First-principles data

* Ge4SeTe3 in Pm, +1.6% uniaxial strain along [100]: rev-vdW-DF2 (remark: doubtful: the gap is so narrow that the bands may be inverted) hole eff. mass (directional harmonic avg.) 0.117 mₑ
* orthorhombic Ag2 S1 Se2 Si1 in Cmc2$_{1}$, #36: DFT (r2SCAN) hole eff. mass (directional harmonic avg.) 0.916 mₑ
* tetragonal Cu1 F1 Se1 Sr1 in P4/nmm, #129, +1.5% biaxial strain in the (001) plane, other dimensions held: DFT (r2SCAN) (remark: doubtful) hole eff. mass (directional harmonic avg.) 0.789 mₑ
* triclinic Cu2 S2 Se2 Si1 Zn1 in P1, #1: DFT (PBEsol) hole eff. mass (directional harmonic avg.) 0.426 mₑ
* Rb3KCu2P2 in Pm: AM05 (remark: doubtful) hole eff. mass (directional harmonic avg.) 1.885 mₑ
* rocksaline MgWN$_{2}$: DFT-LDA hole eff. mass (directional harmonic avg.) 0.364 mₑ
* monoclinic Br4 C6 O6 Ru2 in C2/m, #12, +1.2% shear strain between [100] and [010]: rVV10 (remark: doubtful) hole eff. mass (directional harmonic avg.) 5.432 mₑ
* AuYO2 in C2/m, on the lattice of AuBiO2: DFT-LDA (remark: doubtful) hole eff. mass (directional harmonic avg.) 1.127 mₑ